Simulation summary

crystal; symmetry; functional; remark; E_form [eV/atom]
AuAlSeS; No. 3; mBEEF; doubtful: it includes the strain energy of another functional's geometry; -0.65